At the r2SCAN molecular dynamics level, the recoil ejection of MoO from the surface of monolayer of MoS2, then modified (S replaced by O: 2.9 per nm²) (kick along the outward normal to the group MoO as a whole with ligands that it shared with its neighbours, which has 4 Mo-S, 1 Mo-O and 2 O-Mo bonds to the surface and whose Mo lies 1.66 Å below the highest atom, 1.40 nm² cell at 0 K, one trajectory after a recoil of 19.29 eV) shows a rise of the MoO (at 95.3 fs) of 3.54 Å, a rise of the MoO (at 118.99 fs) of 4.03 Å, a rise of the MoO (at 144.76 fs) of 4.50 Å, a rise of the MoO (at 183.36 fs) of 5.00 Å and a rise of the MoO (at 220.67 fs) of 5.51 Å.